According to rev-vdW-DF2, the reaction Al(CH3)2* + ZrBr4* → Al(CH3)2Br* + ZrBr3* on Al-terminated D023-ZrAl3(110) has a transition-state Zr–Br bond length for the bond being broken of 3.58 Å, an aluminum-bromine distance in the activated complex (bond being formed) of 2.78 Å, a magnitude of the TS imaginary frequency with the slab atoms held fixed of 47 cm^-1, a net Bader charge of the adsorbate at the transition state of -1.81 e and a change in forward activation energy on including zero-point energy of 0.00 eV.